TmP (Fm-3m): theory against experiment

Lattice constant a
- calculated, PBEsol: 5.533 Å
- expt.: 5.573 Å (NaCl type)

Density
- calculated, PBE: 7.64 g/cm³
- calculated, r²SCAN: 7.66 g/cm³
- calculated, PBEsol: 7.84 g/cm³
- expt.: 7.669 g/cm³ (X-ray)